{"formula": "Ag2Al2S3O", "sg": "Pc, #7", "xc": "DFT (LDA)", "mean electron effective mass [m_e]": 0.23}